GaP, H at an interstitial site, charge state +1 by DFT-PBEsol => distance between H and its nearest P neighbour 1.44 angstrom, distance between H and its nearest Ga neighbour 1.89 angstrom, d(H–Ga) for the 2nd–4th nearest Ga atoms 3.02 angstrom, d(H–P) for the 2nd–4th nearest P atoms 3.14 angstrom